ScInO3 [R3, rhombohedral], cadmium-for-indium substitution (Cd_{In}) (site 1 of 2), 1/8 substitution
functional: r2SCAN+rVV10
remark: doubtful: it includes the strain energy of another functional's geometry
substitution energy: 3.49 eV